crystal & space group & system & theory & remark & result \\
\hline
OH-terminated SiO2(101) (α-cristobalite, single silanols, 4.9 OH nm⁻²) & - & etch step (*O)2SiF2 + H2S(g) → (*O)SiF2(SH) + *OH (H2S breaking the Si-O back bond; once the site has reacted with 1 HF), 1.63 nm² cell & HSE06-D3(BJ)//r2SCAN+rVV10 with a ωB97M-V cluster correction & r2SCAN+rVV10 missed its lab check on barriers; a higher saddle may lie on the way & intrinsic activation barrier (referenced to the adsorbed reactants) 1.97 eV; relative TS energy (separated reactants = 0) 1.47 eV; ΔE‡_rev 1.01 eV \\
a-InGaZnO4 (low density, 5.24 g/cc) & - & O atom (bonded to 3 In and 1 Zn; 2.78 Å from the defect) at an O vacancy holding one H (charge -1; as H on metal; the missing O was bonded to 2 In and 2 Zn; nearest metals Zn at 2.1 Å, In at 2.2 Å, In at 2.3 Å, Zn at 2.3 Å and Ga at 3.4 Å) & LAK on r2SCAN geometries & such values missed their lab check; a learned potential made the glass; it may ionize in a larger cell; metals trap two of the electrons, and in HSE06 such forms are almost never as stable as charge +1 & electric quadrupole coupling constant C_Q of the O-17 nucleus 2.26 MHz \\
a free-standing (011) film of 8 cation layers cut from polar orthorhombic (Pca21) HfO2 & - & polar axis c, with 2 × (O replaced by 2 F) on each face per 37 Å² cell & r2SCAN+rVV10 & the same calculation in HSE06 missed its lab check; the k-mesh can miss a band edge & ionization energy (IE) from the bulk VBM at the face with positive polarization charge 8.80 eV; E_vac − E_VBM(bulk) at the negative polar surface 10.74 eV \\
SiC & F-43m & N on C's site at the antiphase boundary on (110), after sliding sideways from the ideal structure, charge +1 & r²SCAN & - & nearest-neighbour distance of N at the site closest to the fault plane 1.652 Å; shortest interatomic distance to N at a site far from the fault 1.909 Å \\
Ru(0001)-p(2×2)-O (θ = 1/4, hcp sites) & - & C atom (bonded to H and 2 N; C-N 1.32 to 1.33 Å) of intact adsorbed 1,2,4-triazole, coverage 0.99 per nm² & PBEsol ΔSCF on r2SCAN+rVV10 geometries & not checked against measurements & core-level C 1s binding-energy shift (relative to C bonded to H and 2 N in gaseous triazole, 1.32 and 1.34 Å from its heavy neighbours, after adding the adsorbate-free surface's work function) -1.40 eV \\
the reaction CHCCC* → CHC* + C2* on Mo(321) & - & - & harmonic transition-state theory on rev-vdW-DF2 & this method missed its lab check on barriers & log10 k_fwd (s⁻¹) at 200 °C 9.3; log10 k_fwd (s⁻¹) at 300 °C 10.0; log10 k_fwd (s⁻¹) at 400 °C 10.5; lg(k_rev/s⁻¹) at 300 °C, site-normalised, unit coverages 2.8 \\
Ir thermal ALD process IrCl(CO)3/NH3/H2 on Ir(111) & - & doses: 10 Pa for 2 s then 100 Pa for 10 s then 100 Pa for 10 s, with 5 s purges & a mean-field microkinetic model on optB88-vdW//rev-vdW-DF2 (worse than guessing on published processes) & this model missed its lab check; the model has no sink for the precursor's carbon, so any that stays limits growth; no sign that the precursor is stable & maximum ALD window temperature in a 50–400 °C scan 250 °C \\